| Formula | Case | Functional | Remark | ΔE_seg,FS from substitutional bulk Au, solute in as-cleaved position, negative if bound [eV] |
|---|---|---|---|---|
| K at the Σ9 (221)[1-10] symmetric tilt grain boundary in fcc Au | one solute atom per 0.77 nm² | DFT-r2SCAN | not checked against measurements | -2.19 |